Simulation summary

We ran r²SCAN on Y₂In₃Ga₂ (Cmmm, #65) and found that its interband imaginary permittivity ε″ at 0.5 eV is 56, its interband imaginary permittivity ε″ at 0.75 eV is 36, its interband imaginary permittivity ε″ at 1 eV is 38, its interband imaginary permittivity ε″ at 1.25 eV is 39, its interband imaginary permittivity ε″ at 1.5 eV is 31 and its interband imaginary permittivity ε″ at 2 eV is 22.